{"compound": "anatase-type SnO2", "space_group": "I41/amd", "method": "HSE06@PBE", "calculated band gap [eV]": 3.25, "measured": "SnO2 (P42/mnm): band gap 3.6 eV (bulk)"}
{"compound": "Sn3SiO8", "space_group": "Cmmm", "method": "PBE0", "calculated band gap [eV]": 3.83}
{"compound": "Ge1 Ni1", "space_group": "P63/mmc", "method": "RPBE", "calculated band gap [eV]": 0.00}
{"compound": "ZrSeTe", "system": "sheet", "method": "HSE06", "calculated band gap [eV]": 0.47}
{"compound": "Al1 As1 Ir2 Pt2", "space_group": "P4mm", "method": "PBE", "calculated band gap [eV]": 0.00}
{"compound": "Hf2S", "space_group": "P63/mmc", "system": "-2.4% biaxial strain in the (0001) plane, other dimensions held", "method": "SCAN", "calculated band gap [eV]": 0.00}
{"compound": "Ag1 Al1", "space_group": "P-6m2", "method": "rSCAN", "calculated band gap [eV]": 0.00}
{"compound": "In2 O3", "space_group": "P3121", "system": "(11-20) plane strained biaxially by +1%", "method": "PBE0@PBE", "calculated band gap [eV]": 2.06, "measured": "unstrained In2 O3 (Ia-3): band gap 2.72 eV (single crystal, indirect, optical absorption)"}
{"compound": "TiSiO4", "space_group": "P2", "method": "HSE06", "calculated band gap [eV]": 5.79}
{"compound": "Al1 O6 Ti1 Y2", "space_group": "P4/mmm", "method": "PBE", "calculated band gap [eV]": 0.00}
{"compound": "Cd2ZnS2Se", "space_group": "P3m1", "system": "+0.75% biaxial strain in the (0001) plane", "method": "HSE06@PBE", "calculated band gap [eV]": 1.61}
{"compound": "In1 O3 Sc1", "space_group": "R-3c", "method": "HSE03", "calculated band gap [eV]": 3.12}